We ran LDA on rescaled PBEsol geometries on the surface step with line direction [010] on the (100) plane of Ir in Fm-3m, no. 225 (1 ML high, unreconstructed) (remark: the same calculation in r2SCAN+rVV10 missed its lab check) and found that its step formation energy per length (extrapolated to an isolated step from terraces 5.8 to 13.4 Å wide) is 143.5 meV/Å. We ran LDA on rescaled PBEsol geometries on the surface step with line direction [001] on the (110) plane of Ta in Im-3m, no. 229 (1 ML high, unreconstructed) (remark: the same calculation in r2SCAN+rVV10 missed its lab check) and found that its step formation energy per length (extrapolated to an isolated step from terraces 4.6 to 13.9 Å wide) is 153.6 meV/Å. When B-steps, running along a close-packed direction with triangular microfacets, on the (111) surface of Rh in Fm-3m, no. 225 (1 ML high, unreconstructed) is calculated with RPBE on rescaled PBEsol geometries (remark: the same calculation in r2SCAN+rVV10 missed its lab check), the step formation energy per length (extrapolated to an isolated step from terraces 5.4 to 14.6 Å wide) is 146.0 meV/Å. When the [11-2]-oriented open step edge on the (111) face of Al in Fm-3m, no. 225 (1 ML high, unreconstructed) is calculated with r²SCAN+rVV10 on rescaled PBEsol geometries (remark: this method missed its lab check), the step formation energy per length (extrapolated to an isolated step from terraces 5.7 to 14.2 Å wide) is 103.1 meV/Å. We ran RPBE on rescaled PBEsol geometries on the A-B-A-B sequence of close-packed steps on the (0001)-oriented surface of Ru in P63/mmc, no. 194 (1 ML high, unreconstructed) (remark: the same calculation in r2SCAN+rVV10 missed its lab check; not converged with the slab's thickness or the k-mesh) and found that its step formation energy per length (extrapolated to an isolated step from terraces 4.7 to 14.0 Å wide) is 185.3 meV/Å. When the surface step with line direction [1-11] on the (110) plane of RuAl in Pm-3m, no. 221 (1 ML high, unreconstructed) is calculated with PBEsol (remark: the same calculation in r2SCAN+rVV10 missed its lab check), the step formation energy per length (extrapolated to an isolated step from terraces 6.1 to 13.4 Å wide) is 159.3 meV/Å. We ran r²SCAN+rVV10 on rescaled PBEsol geometries on the step along [001] on the (110) surface of NiAl in Pm-3m (unreconstructed, one layer high) (remark: this method missed its lab check) and found that its step formation energy per length (extrapolated to an isolated step from terraces 6.1 to 14.2 Å wide) is 100.2 meV/Å.